Calculated properties

compound, symmetry, system, theory, remark, ionization energy [eV]
Bi3InSe6, Cmc21, "(110) surface, 8.9 Å film", SCAN+rVV10, -, 5.8
Cs2SeF4Cl2(101) surface, I4/m, 11.6 Å film, HSE, -, 6.7
ZnSnSbBi(11-20) surface, R3m, 4.5 Å film, r²SCAN+SOC, -, 4.7
Al5P2As3(100) surface, C2, 8.8 Å film, r²SCAN, -, 5.1
ZrCu2Na2S4(001) surface, C2/m, 13.0 Å film, HSE, -, 3.3
sodium nickel oxide (NaNiO2), P21/c, "(010) slab, 13.5 Å film", HSEsol, doubtful: this k-mesh is coarse for a metal, 5.1
KCl2(010) surface, C2/m, 10.8 Å film, r²SCAN, -, 5.8
YScO3, Pnma, "(001) surface, 5.4 Å film", TM, -, 5.8
Pt2Se3Te, Pm, "sheet, 2 layers", r²SCAN+D3(BJ), doubtful, 4.4
PbFCl-type cerium oxychloride(100) surface, P4/nmm, 4.0 Å film, MS0, -, 3.9
KCs2I3, -, "thin (11-20)-oriented layer, about 10 Å thick ({110} on the underlying cubic axes), with Tl for the outermost Cs", HSE, -, 6.1
NiGeO3(0001) surface, R-3, 9.1 Å film, r²SCAN+rVV10, -, 5.4
barium chromate (BaCrO4), Cmcm, "(001) slab, 11.9 Å film", GGA-PBEsol, -, 6.9
CdTiTeO6, P312, "(11-20) surface, 10.3 Å film", GGA-PBEsol, -, 7.5
TaMoSe4, Cm, "sheet, 2 layers", HSE06+D3(BJ), doubtful: this k-mesh is coarse for a metal, 5.6
InAlN2, Pna21, "(010) surface, 13.3 Å film", r²SCAN, -, 5.7
In2PAs(010) surface, Pmc21, 7.3 Å film, r²SCAN, -, 5.1
Mo2SeTe3, P2/m, "2D form, 2 layers", rVV10, -, 5.2
NdNaSe2(11-20) surface, R-3m, 4.2 Å film, PBEsol+SOC, -, 4.5
Na4KI5(110) surface, I4/mmm, 9.8 Å film, GGA-PBEsol, -, 5.8
WMoTe4, Cmm2, "sheet, 3 layers", HSE, -, 5.1
Pt3TeS5, Cm, "sheet, 2 layers", r²SCAN+D3(BJ), doubtful, 4.9
Ge3As2P, C2/m, "2D form, 2 layers", vdW-DF2, -, 5.3
RhSbSe4, C2/m, "2D form, 2 layers", r²SCAN, -, 5.8